At the PBE level, the point defect Zn_Ag in AgGaTe₂ (silver gallium telluride) (I4̄2d, no. 122) (1 in 8) (remark: doubtful: it includes the strain energy of another functional's geometry) shows a ΔE_sub of 0.3 eV.
According to PBE, the (112̄0) facet of In₂AsSb (P3m1, no. 156) (6.8 Å film) has an IP of 5.0 eV.
At the r2SCAN level, the (112̄0) facet of HfZr (P6̄m2, no. 187) (7.9 Å film) shows an electron work function of 3.1 eV.
According to MACE-MPA-0 (machine-learned potential), a neutral C vacancy (next to 3 Al and 3 Zr) in Al4Zr2C5 (R-3m) (44-atom cell, from the pure elements) has an E_f of 0.7 eV.